crystal  space group  theory  result
WMnCeKO6  R3m  r2SCAN+U  energy above hull 71 meV/atom; density 6.45 g/cm³
InV4C2S  P-6m2  r2SCAN  reflectance (450 nm) 51 %; reflectance (550 nm) 48 %; reflectance (633 nm) 52 %; reflectance (650 nm) 52 %
ZnAg4F6  P4/mnc  r2SCAN  mean electron mass 0.46 m_e
CaLaFeTaO6  Pc  r2SCAN+U  electrons per atom (filled shells, Ta 5d) 2.4; band centre from the valence band top (filled shells, Ta 5d) -5.29 eV; electrons per atom (filled shells, O 2p) 5.0; band centre from the valence band top (filled shells, O 2p) -3.85 eV
TaSe3  P21/m  r2SCAN+rVV10  shear modulus 28.6 GPa; Young's modulus 71.1 GPa; Poisson ratio 0.24; density 8.00 g/cm³; hydrostatic bulk modulus 41.4 GPa; universal anisotropy index 2.3
CuCaCsH4  P2_1/m  r2SCAN  electron density of states mass 0.97 m_e; effective density of conduction states at 300 K 2.4e+19 per cm³; distance to the next conduction band 0.65 eV; hole mass 2.1 m_e; hole density of states mass 3.8 m_e; effective density of valence states at 300 K 1.9e+20 per cm³
ordered Zr0.75Ti0.25N  Pm-3m  r2SCAN  energy of formation -1.89 eV/atom
Pt2NiFe  P4/mmm  r2SCAN  sizes of spin moments (with spin-orbit coupling, Fe) 3.47 μB; sizes of spin moments (with spin-orbit coupling, Ni) 0.96 μB; sizes of spin moments (with spin-orbit coupling, Pt) 0.43 μB; net spin moment (with spin-orbit coupling) 5.10 μB per formula unit
Co4ScBaP4  P4/mmm  r2SCAN  unscreened plasma energy of free electrons 3.63 eV; least unscreened plasma energy over polarisations 2.29 eV; lowest plasmon 22.18 eV; sunlight absorbed by an opaque piece 48 %; daylight through a 10 nm film 37 %; width of hyperbolic range 0.00 eV
In5LaCa4  P4/mmm  r2SCAN  permittivity at 633 nm (ε1) -9.0; permittivity at 633 nm (ε2) 16
K2PdTeSe  Imm2  r2SCAN+rVV10  distance to the next valence band 0.01 eV
C14H18Cl2N6O6Pd  P-1  r2SCAN+rVV10  mean Bader charge (Pd) 0.79 e; mean Bader charge (C) 0.63 e; mean Bader charge (O) -0.85 e; mean Bader charge (N) -0.85 e; mean Bader charge (H) 0.10 e; mean Bader charge (Cl) -0.55 e